Simulation summary

ordered Cd0.5Hg0.5Te in Pmc2_1, No. 26 ([100] axis strained uniaxially by +3.6%) was studied in DFT (PBEsol), where its strain energy equals 4.811 meV atom⁻¹ and its uniaxial stress σ (positive in tension) equals 1.279 GPa.

Pt2BeGa intermetallic in Fm-3m, No. 225 was studied in optB88-vdW, where its mean density of states in a window of roughly ±0.2 eV centred on E_F equals 0.450 states/eV per atom and its average v_F equals 7.560 10⁵ m/s.

maricite sodium manganese phosphate (biaxial ε_∥ = -1%, (100) plane) was studied in DFT (PBEsol) (remark: not the ground state), where its net spin moment equals 0.71 μB per atom.

ordered W0.75Mo0.25O3 in Pmm2, No. 25 (biaxial ε_∥ = -4.5%, (001) plane) was studied in DFT (PBE) (remark: doubtful: the gap is so narrow that the bands may be inverted), where its conduction-band effective mass equals 0.24 m_0.

HfV intermetallic in P-6m2, No. 187 was studied in DFT (PBEsol), where its mean density of states in a window of roughly ±0.2 eV centred on E_F equals 1.412 states/eV per atom, its average v_F equals 2.393 10⁵ m/s, its spin polarisation near the Fermi level equals 46.55 % and its largest on-site spin moment equals 0.936 μ_B.

Nb2WCrN4 in Pmm2 was studied in PET-OMat-S (machine-learned potential), where its energy per atom referenced to the Fmm2 atomic arrangement equals 17.48 meV atom⁻¹.

Within DFT (r2SCAN), rutile (titanium dioxide) (remark: doubtful) is found to have a conduction-band effective mass of 0.88 m_0. In the lab, TiO2 (anatase, I41/amd) shows an electron mass of 1 m_e (smallest effective mass, slightly oxygen-deficient).

NaCl-type holmium arsenide (biaxial ε_∥ = -3%, (110) plane) was studied in DFT (PBE) (remark: not the ground state), where its average v_F equals 0.305 10⁵ m/s and its largest on-site spin moment equals 3.746 μ_B.

Cd4SSe2Te in Pm (-1.5% uniaxial strain along [010]) was studied in Stillinger-Weber (force field), where its volume equals 28.2 Å³ per atom.

Within SCAN, Hf2ZrC2N in P3m1, No. 156 (biaxial ε_∥ = -1.2%, (0001) plane) is found to have a mean density of states in a window of roughly ±0.2 eV centred on E_F of 0.157 states/eV per atom.

TaTi3Si3Ge in Pmm2 (+1.2% biaxial strain in the (001) plane) was studied in MACE-MPA-0 (machine-learned potential), where its strain energy equals 1.571 meV atom⁻¹ and its mean biaxial stress (tension positive) equals 1.314 GPa.

4H-silicon carbide was studied in r²SCAN+rVV10 (remark: doubtful: it includes the strain energy of another functional's geometry), where its E_f equals -0.36 eV atom⁻¹. In experiments on it, the formation enthalpy is -66.6 kJ/mol (4H).

Within GFN1-xTB (tight binding), TaWMo2Se8 in Cm (+0.75% uniaxial strain along [010]) is found to have a volume of 19.2 Å³ per atom.

SnSi3C2Ge2 in Cm (+0.5% biaxial strain in the (001) plane) was studied in GFN1-xTB (tight binding), where its strain energy equals 0.460 meV atom⁻¹ and its mean biaxial stress (tension positive) equals 0.890 GPa.

Within DFT (LDA), TiSiC2 in P3m1, No. 156 (biaxial ε_∥ = -1%, (0001) plane) is found to have a strain energy of 2.971 meV atom⁻¹ and a mean biaxial stress (tension positive) of -4.248 GPa.

Within MACE-MPA-0 (machine-learned potential), HfZrSnO6 in P3m1 is found to have a lowest optical-branch frequency at the BZ center (negative for an imaginary mode) of 96.10 1/cm.

Within MACE-MPA-0 (machine-learned potential), NbNi4 in I4/m is found to have a G_H of 84.22 GPa, a Hill-averaged Young's modulus of 222.6 GPa, a stiffness matrix element C11 of 291.0 GPa, a stiffness matrix element C12 of 153.8 GPa, a stiffness matrix element C13 of 172.1 GPa and a stiffness matrix element C33 of 293.9 GPa.

Within DFT (r2SCAN), La2YScO6 (lanthanum yttrium scandium oxide) in Pm, No. 6 (remark: doubtful: it includes the strain energy of another functional's geometry) is found to have an E_f of -3.75 eV atom⁻¹.

H4PF in P63mc was studied in hybrid DFT (HSE06), where its calculated E_gap equals 6.95 eV.

Within rSCAN, Ca4SiIBr3 in P-43m, No. 215 (remark: doubtful: it includes the strain energy of another functional's geometry) is found to have an E_f of -1.37 eV atom⁻¹.

Ir3Co5Si8 (iridium cobalt silicide) in Cm, No. 8 was studied in DFT (PBEsol), where its net spin moment equals 0.03 μB per atom.

Mo2N (dimolybdenum nitride) in I4_1/amd, No. 141 (biaxial ε_∥ = +2.4%, (001) plane) was studied in DFT (PBEsol), where its cell parameter a equals 4.317 Å, its lattice parameter c equals 7.763 Å, its density ρ equals 9.453 g/cm^3, its average nearest-neighbor distance ⟨d_NN⟩ equals 2.053 Å, its distance from molybdenum to the closest atom in its first coordination shell equals 2.053 Å and its distance from molybdenum to the furthest atom in its first coordination sphere equals 2.161 Å. In experiments on unstrained Mo2N (tetragonal, I41/amd), a = 4.21, c = 8.06 Å. In experiments on unstrained Mo2N (β, tetragonal, I41/amd), the density is 9.3 g/cm³.

ZnGeO2 in Cmc2_1, No. 36 was studied in revPBE (remark: doubtful: it includes the strain energy of another functional's geometry), where its E_f equals -1.01 eV atom⁻¹.

K2PtCl6-type rubidium hexachlorotitanate was studied in DFT (PBEsol), where its bulk modulus B_0 equals 14 GPa.

FeReO3F2 in Cmcm, No. 63 was studied in PBE+U, where its net spin moment equals 0.43 μB per atom.

Within DFT (PBEsol), ordered In1.5Ga0.5O3 in R3, No. 146 (biaxial ε_∥ = +1%, (0001) plane) (remark: doubtful) is found to have a harmonic mean of the directional hole effective masses of 2.800 m_0.

Within revPBE, RuCo5 in P2/m (+0.5% uniaxial strain along [010]) is found to have a mean density of states in a window of roughly ±0.2 eV centred on E_F of 1.349 states/eV per atom, a spin polarisation near the Fermi level of -46.64 % and a largest on-site spin moment of 1.830 μ_B.

YScAl2N4 (yttrium scandium aluminum nitride) in R-3m, No. 166 was studied in DFT (PBEsol), where its cell parameter a equals 3.103 Å, its lattice parameter c equals 60.53 Å, its density ρ equals 4.813 g/cm^3 and its average nearest-neighbor distance ⟨d_NN⟩ equals 2.164 Å.

SrCaSn2O6 (strontium calcium tin oxide) in P4/mmm, No. 123 was studied in PW91 (remark: doubtful), where its harmonic mean of the directional hole effective masses equals 1.042 m_0.

Within SCAN, TaNbCN in Pmm2 is found to have a volume of 11.2 Å³ per atom.

Within PET-OMat-S (machine-learned potential), ordered Mg0.75Zn0.25O in Pm-3m, No. 221 (biaxial ε_∥ = +2%, (001) plane) is found to have a strain energy of 6.081 meV atom⁻¹ and a mean biaxial stress (tension positive) of 4.716 GPa.

CoPdNi2Si2Ge2 in Pm was studied in DFT (LDA), where its mean density of states in a window of roughly ±0.2 eV centred on E_F equals 0.288 states/eV per atom.